DFT results

* triclinic C13H13NO [P-1]: r2SCAN+rVV10 energy spacing of the two uppermost valence bands 0.03 eV
* tetragonal LaAcAs2O8 [I-4m2]: r²SCAN energy spacing of the two uppermost valence bands 0.00 eV
* monoclinic PdK2Br4Cl2 [C2/m]: r2SCAN+rVV10 energy spacing of the two uppermost valence bands 0.22 eV
* rhombohedral Pt2CsS3 [R-3m]: r2SCAN+rVV10 energy spacing of the two uppermost valence bands 0.09 eV
* monoclinic CuPO4 [C2/c]: r²SCAN energy spacing of the two uppermost valence bands 0.04 eV
* Ga(SH)S [Pna21]: r²SCAN energy spacing of the two uppermost valence bands 0.02 eV
* trigonal MoW2Te4Se2 [P3m1]: r2SCAN+rVV10 energy spacing of the two uppermost valence bands 0.16 eV
* monoclinic HgPb2O2IBr [Cm]: r2SCAN+rVV10 energy spacing of the two uppermost valence bands 0.20 eV